Si in Fd-3m, Hf on Si's site at the Frank partial of interstitial type, Burgers vector 1/3⟨111⟩, line along ⟨110⟩, fault plane (111), core structure: 5/7 ring, with every atom fourfold, one defect per 15.4 Å of line by DFT (r2SCAN) (remark: this method missed its lab check) => defect–dislocation binding energy for q = 0, positive for attraction 2.15 eV
GaAs in F-43m, no. 216, Ge_As at the Ga-core Lomer edge dislocation, Burgers vector 1/2⟨110⟩, line along ⟨110⟩, glide plane (001), core structure: 5/7 ring, one defect per 16.0 Å of line by HSE06 on r2SCAN geometries (remark: the same calculation in r2SCAN missed its lab check in Si; may be much too strong, as the cell's other dislocations add to the shear; includes the potential of a charged line, which depends on the cell; the crystal between the cell's cores is strongly sheared) => defect–dislocation binding energy for q = -1, positive for attraction 0.31 eV
C in Fd-3m, no. 227, N dopant on the C lattice site at the Shockley partial with 90° between its line and Burgers vector, Burgers vector 1/6⟨112⟩, line along ⟨110⟩, glide plane (111), core structure: glide set, with the double-period reconstruction, one defect per 10.1 Å of line by HSE06 on r2SCAN geometries (remark: the same calculation in r2SCAN missed its lab check in Si) => binding energy to the dislocation (positive = attractive) for a mid-gap Fermi level, charge state 0 at the core and +1 in the bulk 1.44 eV, defect–dislocation binding energy for q = +1, positive for attraction 0.43 eV, defect–dislocation binding energy for q = 0, positive for attraction 2.23 eV, defect–dislocation binding energy for q = -1, positive for attraction 3.19 eV
InP in F-43m, Mn on In's site at the P core of the Lomer edge dislocation, Burgers vector 1/2⟨110⟩, line along ⟨110⟩, glide plane (001), core structure: 5/7 ring, one defect per 16.7 Å of line by HSE06 on r2SCAN geometries (remark: the same calculation in r2SCAN missed its lab check in Si; includes the potential of a charged line, which depends on the cell; the crystal between the cell's cores is strongly sheared) => defect–dislocation binding energy for q = -1, positive for attraction 0.52 eV
SiC in P6_3mc, no. 186, Li_i at the 30° Si-core Shockley partial in the basal plane, 4H polytype, Burgers vector 1/3⟨1-100⟩, line along ⟨11-20⟩, glide plane (0001), core structure: glide set, with its core atoms paired along the line, one defect per 12.3 Å of line by dielectric-dependent r2SCAN hybrid on r2SCAN geometries (remark: the same calculation in r2SCAN missed its lab check in Si) => defect–dislocation binding energy for q = +1, positive for attraction 0.85 eV
GaN in P6_3mc, no. 186, substitutional Sn on the Ga site at a perfect basal ⟨a⟩ screw dislocation, Burgers vector 1/3⟨11-20⟩, line along ⟨11-20⟩, core structure: shuffle set, in the middle of a six-membered ring, one defect per 12.7 Å of line by DFT (r2SCAN) (remark: this method missed its lab check in Si) => defect–dislocation binding energy for q = +1, positive for attraction 0.55 eV
GaSb in F-43m, no. 216, interstitial Zn at the core of the 90° Shockley partial dislocation with Sb core atoms, Burgers vector 1/6⟨112⟩, line along ⟨110⟩, glide plane (111), core structure: glide set, with the double-period reconstruction, one defect per 17.3 Å of line by HSE06 on r2SCAN geometries (remark: the same calculation in r2SCAN missed its lab check in Si; the core shifts or is rebuilt, so it depends on the defects' spacing; includes the potential of a charged line, which depends on the cell; an electronic state is unsure) => binding energy to the dislocation (positive = attractive) for a mid-gap Fermi level, charge state -2 at the core and 0 in the bulk 1.07 eV
Ge in Fd-3m, no. 227, Ge-site Fe at a perfect (undissociated) screw dislocation, Burgers vector 1/2⟨110⟩, line along ⟨110⟩, core structure: glide set, reconstructed with a double period, one defect per 16.1 Å of line by DFT (r2SCAN) (remark: this method missed its lab check in Si; the clean dislocation would itself be charged) => defect–dislocation binding energy for q = -1, positive for attraction 0.77 eV
W in Im-3m, Rh on W's site at the ⟨100⟩ edge dislocation, Burgers vector ⟨100⟩, line along ⟨011⟩, glide plane (011), one defect per 8.9 Å of line by RPBE on PBEsol geometries (remark: the same calculation in r2SCAN missed its lab check) => dislocation binding energy E_b (E_b > 0 means attraction) 1.78 eV